DFT results

GaBP₂ (R3m), under uniaxial strain of +1.5% in the [11̄00] direction | PBEsol on HSE06 bands + spin-orbit coupling (remark: doubtful) | average hole mobility perpendicular to the stress at room temperature 875.3 cm2/V·s